When MoO2Br2 adsorbed on a full inhibitor layer of acetic acid (bound by AcOH + OH* → C2H3O2* + H2O; 3.4 per nm²) on a-SiO2 slab with 4.1 surface OH per nm² (1.45 nm² slab cell, gas phase at 10 Pa) is calculated with transition-state theory on ωB97M-V//r2SCAN+rVV10 (remark: not checked against measurements; one patch of a glass that a learned potential made; the slab has a lower form; with estimated vibrations), the log10 of the equilibrium fractional coverage by the intact molecule, ignoring reactions (400 °C) is -6.8.